Simulation summary

HSE06 ΔSCF on r²SCAN+rVV10 geometries predicts that a surface O atom (bonded to H and Si, and to Hf of the adsorbate; 0.6 Å below the adsorbate-free surface's top heavy atom) beside the adsorbed product of the step O-H* + (O)2Hf(NEtMe)2* → (O)3Hf(NEtMe)* + HNEtMe (earlier: Hf(NEtMe)4 binds at O-H and loses NEtMe as HNEtMe, then the grafted group loses NEtMe as HNEtMe to another O-H) on amorphous SiO<sub>2</sub> surface at a coverage of 4.1 OH per nm² (adsorbed at a surface density of 0.69 × 10¹⁴ per cm²) (remark: its lab check passed, but had no case like this; one small patch, and a learned potential made the glass; the surface is metastable, as it has a lower form; the product may have lower forms) has a binding energy E<sub>b</sub> of the oxygen 1s level with respect to the vacuum level of the surface without adsorbates (calibrated to one measured line) of 539.32 eV and an O 1s core-level shift with respect to the substrate line of 1.15 eV.